DFT results

LaIr (P6_3/mmc, #194), Ba dopant on a La site, 1 of 16 replaced
functional: DFT-r2SCAN
energy of substitution: 1.76 eV

ScPdP (P31m, #157), Au dopant on a Pd site, 1 of 9 replaced
functional: r2SCAN+SOC
remark: doubtful: it includes the strain energy of another functional's geometry
energy of substitution: 1.18 eV

CaMo6Se8 (R-3, #148), I dopant on a Se site (next to 1 Ca and 3 Mo), 1 of 16 replaced
functional: PET-MAD-S 1.6 (machine-learned potential)
energy of substitution: 0.73 eV

α-PbO2-type GeO2 (Pbcn), P substituting for Ge, 1 in 8
functional: DFT-PBEsol
energy of substitution: 1.36 eV

NbIrZn (P-62m, #189), Mg dopant on a Zn site, 1 of 9 replaced
functional: DFT-HSE06
energy of substitution: 0.49 eV

BaCaPt2Ga2 (P-3m1, #164), Mg dopant on a Ca site, 1 of 4 replaced
functional: DFT-r2SCAN
energy of substitution: 0.64 eV

Hg2Zn3Se3Te2 (Cm, #8), In dopant on a Zn site (site 1 of 3), 1 of 9 replaced
functional: DFT-PBEsol
energy of substitution: 0.91 eV

MgCd3Hg2Te6 (P1, #1), In dopant on a Hg site (site 1 of 2), 1 of 4 replaced
functional: DFT-HSE06
remark: doubtful: it includes the strain energy of another functional's geometry
energy of substitution: 0.43 eV

CaPd12 (P6/mmm, #191), Ni dopant on a Pd site (10-fold site), 1 of 36 replaced
functional: r2SCAN+rVV10
remark: doubtful: it includes the strain energy of another functional's geometry
energy of substitution: -0.08 eV

TaSi2 (P3112), Be substituting for Si, 1 in 18
functional: DFT-HSE06
energy of substitution: 0.51 eV

MgZn3S2Se2 (P3m1, #156), Al dopant on a Zn site (site 4 of 6), 1 of 18 replaced
functional: DFT-PBEsol
remark: doubtful
energy of substitution: 0.79 eV

Cd5ZnS4Se2 (Pmm2, #25), In dopant on a Cd site (next to 2 S and 2 Se), 1 of 20 replaced
functional: SevenNet-l3i5 (machine-learned potential)
energy of substitution: 0.01 eV